Computed values

At the PBEsol level, monoclinic TaZrW₂C₄ [P2/m] shows an incompressibility of 340 GPa. At the PBEsol level, tetragonal Li₅PTe [P4/mmm] shows an incompressibility of 36 GPa. At the MACE-MPA-0 (machine-learned potential) level, hexagonal calcium zinc oxysulfide (CaZnOS) [P6₃mc] shows an incompressibility of 70 GPa. According to MACE-MPA-0 (machine-learned potential), tetragonal La₂CuIrAs₂O₂ [P-4m2] has an incompressibility of 90 GPa. At the PBEsol level, Cu4InSn2Sb [Pmm2] shows an incompressibility of 89 GPa. According to MACE-MPA-0+D3(BJ) (machine-learned potential), monoclinic Sc₂TaNbO₈ [P2] has an incompressibility of 166 GPa. According to MACE-MPA-0 (machine-learned potential), tetragonal HfMn₂Hg₃ [P4/mmm] has an incompressibility of 92 GPa. At the MACE-MPA-0 (machine-learned potential) level, La2Ni2O5 [Pbam] shows an incompressibility of 124 GPa. According to MACE-MPA-0 (machine-learned potential), rhombohedral Li₂InAsI₆ [R-3] has an incompressibility of 11 GPa. According to MACE-MPA-0 (machine-learned potential), orthorhombic Hf₂Zr₄RuSn₂ [Amm2] (remark: doubtful: it relaxed to a cell whose proportions differ from the given one's by over 8%) has an incompressibility of 110 GPa. According to HSE06, HfTaGe [I4/mmm] has an incompressibility of 169 GPa. At the PET-OMAD-S (machine-learned potential) level, trigonal Mg₃Cd₃S₄Se₂ [P3m1] shows an incompressibility of 54 GPa. According to MACE-MPA-0 (machine-learned potential), TiMnIrPt [Pmmm] has an incompressibility of 220 GPa. At the r2SCAN level, hexagonal lutetium(III) fluoride (LuF₃) [P6₃/m] shows an incompressibility of 85 GPa. At the r2SCAN level, orthorhombic MgIrRuNiC [Pmmm] shows an incompressibility of 228 GPa. According to PET-OMAD-S (machine-learned potential), MgSnSb2 [I-42d] has an incompressibility of 43 GPa.